Computed values

reaction CH3C(CH)C(CH2)CH3* → CH3C(C)C(CH2)CH3* + H* on Ru/Si-terminated CsCl-type RuSi(110) by optB88-vdW//rev-vdW-DF2 (remark: the same calculation in rev-vdW-DF2 missed its lab check) → activation barrier relative to the adsorbed reactant 0.65 eV
MoF3(ad) → MoF2(ad) + F(ad) on β-Mo2N(001) (Mo/N-terminated) by optB88-vdW//rev-vdW-DF2 (remark: the same calculation in rev-vdW-DF2 missed its lab check) → activation barrier relative to the adsorbed reactant 0.40 eV